Computed values

formula	space group	method	result
C₁₀H₆N₂S₂	C2/c, No. 15	r2SCAN+rVV10	energy above hull 256 meV/atom; cohesive energy 5.25 eV/atom; density 1.68 g/cm³
At6 Fr2 La1 Na1	Fm3̄m, No. 225	r2SCAN+rVV10	mean Bader basin volume (Fr) 51.8 Å³; mean Bader basin volume (Na) 9.5 Å³; mean Bader basin volume (La) 23.2 Å³; mean Bader basin volume (At) 61.6 Å³